formula	space group	system	method	remark	result
GaSb	P4/mmm	1.5 GPa	revPBE+SOC	-	density of states within about 0.2 eV of the Fermi energy 0.453 states/eV per atom
In4O4TeSe	Cmmm	-	PBEsol	-	density of states within about 0.2 eV of the Fermi energy 0.217 states/eV per atom
WVS4	-	two-dimensional structure, biaxially strained in plane by +3%	WC	-	density of states within about 0.2 eV of the Fermi energy 0.468 states/eV per atom
TaRu	P4/mmm	-1% biaxial strain in the (001) plane	PBE	-	density of states within about 0.2 eV of the Fermi energy 1.005 states/eV per atom; average Fermi velocity 5.008 10⁵ m/s; energy difference ΔE with respect to the unstrained lattice 3.073 meV per atom; mean in-plane stress (negative in compression) -2.995 GPa
Hf2TiN3	P-3m1	-4.5% biaxial strain in the (0001) plane, other dimensions held	WC	-	density of states within about 0.2 eV of the Fermi energy 0.296 states/eV per atom
Mn2CoFe	P4/mmm	-	PBEsol	-	density of states within about 0.2 eV of the Fermi energy 0.949 states/eV per atom; average Fermi velocity 2.315 10⁵ m/s; spin polarisation in the vicinity of the Fermi level 75.58 %; highest spin magnetic moment among all atomic sites 2.307 Bohr magnetons
VSnSe2S2	P3m1	uniaxial [1-100] strain of -1.5%	LDA	-	density of states within about 0.2 eV of the Fermi energy 0.389 states/eV per atom; spin polarisation in the vicinity of the Fermi level 70.64 %; highest spin magnetic moment among all atomic sites 1.226 Bohr magnetons
Na2Mn2AsP	P4mm	-	r2SCAN	not the ground state	density of states within about 0.2 eV of the Fermi energy 0.513 states/eV per atom; spin polarisation in the vicinity of the Fermi level -25.88 %; highest spin magnetic moment among all atomic sites 2.373 Bohr magnetons